Calculated properties

rev-vdW-DF2 run on TaI adsorbed on the Al-terminated Al3Ta(110) surface precovered with 17.2 Al atoms/nm², periodic surface cell of 1.4 square nanometres (remark: the surface itself rearranges; an adsorbed state may be short-lived) finished: shortest bond from adsorbate Ta to surface Al = 2.63 Å, Ta-I bond length within the adsorbate = 2.67 Å